With r2SCAN, we obtain for the C2 Nb4 S1 Sn1(11-20) surface (No. 187) (8.1 Å thick layer) a work function of 3.9 eV.